Calculated properties

When a substitutional Li impurity at the C site (LiC) in 4H-silicon carbide (polytype 4H, site C(k), defect charge +1, Li relaxed off-site (akin to interstitial + adjacent vacancy), defect density 1e20 cm^-3, scattering by free carriers excluded, direction-averaged) is calculated with HSE06 (partly with r2SCAN force constants) + T-matrix and Boltzmann transport (remark: the same calculation in r2SCAN missed its lab check on dopants that give free carriers; the defect's scattering is probably a little low; from a small supercell, whose images affect the defect strongly), the κ_L (300 K, defect IFC perturbation only) is 150 W/m-K.
When Al in an interstitial position (Alᵢ) in beta-gallium(III) oxide (1 × 10²⁰ defects per cm³ in the +3 charge state, phonon-carrier scattering not included, axes chosen so that b < c < a) is calculated with HSE06 (partly with r2SCAN force constants) + T-matrix and Boltzmann transport (remark: the same calculation in r2SCAN missed its lab check on dopants that give free carriers; the defect's scattering is probably a little low), the κ_L along a at 300 K is 8.82 W/m-K, the phonon thermal conductivity in the b direction at 300 K is 12.7 W/m-K and the phonon thermal conductivity normal to the (001) plane at 300 K is 11.8 W/m-K.